First-principles data

transition-state theory on HSE06-D3(BJ)//r2SCAN+rVV10 run on a-MoO3 with 4.1 OH/nm² (Mo native oxide model), reaction [C4H12NSi]* + Ru(tmm)(CO)3 → [C4H12NSi]Ru(tmm)(CO)2* + CO (Ru(tmm)(CO)3 = tricarbonyl(trimethylenemethane)ruthenium) at a full inhibitor layer of bis(dimethylamino)dimethylsilane (bound by SiMe2(NMe2)2 + H* → SiC4H12N* + C2H7N; 2.0 per nm²), 1.46 nm² surface unit cell, gas-phase pressure of 10 Pa (remark: not checked against measurements; an unconfirmed saddle; one patch of a glass that a learned potential made; with estimated vibrations) finished: Arrhenius activation energy at 250 °C, relative to the adsorbed state = 1.78 eV, log k (base 10, k in s⁻¹) for the surface reaction from the adsorbed state at 250 °C = -4.0, lg(k_rev/s⁻¹), T = 250 °C = 3.3, log10 of the reactive sticking probability at 250 °C = -17.4
transition-state theory on rev-vdW-DF2//r2SCAN+rVV10 run on clean Cu(111), reaction Al(iBu)3 → AlC8H18* + C4H8* + H* (in which further bonds part too; Al(iBu)3 = triisobutylaluminium), 1.48 nm² surface unit cell, gas-phase pressure of 10 Pa (remark: this method missed its lab check on sticking probabilities; a lower path may exist) finished: Arrhenius activation energy at 250 °C, relative to the adsorbed state = 0.78 eV, log k (base 10, k in s⁻¹) for the surface reaction from the adsorbed state at 250 °C = 4.9, log10 of the reactive sticking probability at 250 °C = -0.5